Calculated properties

Within DFT (PBEsol), Sr on Hf's site in a stack of monoclinic HfO2(010) between Mo(110) electrodes with 5.6 more O per nm² (2.9 Å from the electrode's outer plane at interface 1, at a site bonded to 7 O, 9.4×10¹³ per cm²) (remark: one site in one model) is found to have a number of Bader electrons that the electrode gains from the defect of -0.78 and a Bader charge of the Sr atom of 1.52 e.
Within DFT (PBEsol), Y on Hf's site in a stack of amorphous HfO2 and amorphous SiO2 between TiN(001) electrodes with 1.7 more O per nm² (2.6 Å from the electrode's outer plane at interface 1 (with the amorphous HfO2), at a site bonded to 1 N + 6 O, 8.6×10¹³ per cm²) (remark: one site in one model) is found to have a number of Bader electrons that the electrode gains from the defect of -0.46 and a Bader charge of the Y atom of 2.10 e.